CoPdSi2 (space group P21) was studied in DFT-PBEsol, where its shortest bond length from Co to its first coordination sphere equals 2.344 Å and its longest Co–X distance (X = first-shell neighbor) equals 2.873 Å.
Cu2NiCo3 (space group Cm, No. 8) was studied in DFT-PBE, where its shortest bond length from Co to its first coordination sphere equals 2.407 Å and its longest Co–X distance (X = first-shell neighbor) equals 2.587 Å.
Within rVV10, CoI2 (space group C2/m, No. 12) (remark: doubtful: the cell's symmetry or starting geometry may have kept it from a lower structure) is found to have a shortest bond length from Co to its first coordination sphere of 2.676 Å and a longest Co–X distance (X = first-shell neighbor) of 2.846 Å.
Within DFT-PBE, CoFe7 (space group C2/m, No. 12) is found to have a shortest bond length from Co to its first coordination sphere of 2.454 Å and a longest Co–X distance (X = first-shell neighbor) of 2.462 Å.
Within DFT-PBEsol, CoMnTa6C8 (space group C2/m, No. 12) is found to have a shortest bond length from Co to its first coordination sphere of 2.066 Å and a longest Co–X distance (X = first-shell neighbor) of 2.066 Å.
Ni2PtCoSi4 (space group P2_1/m, No. 11) was studied in DFT-PBE, where its shortest bond length from Co to its first coordination sphere equals 2.301 Å and its longest Co–X distance (X = first-shell neighbor) equals 2.829 Å.
Co2PtPdO4 (space group C2/m, No. 12) was studied in DFT-PBEsol, where its shortest bond length from Co to its first coordination sphere equals 1.881 Å and its longest Co–X distance (X = first-shell neighbor) equals 1.890 Å.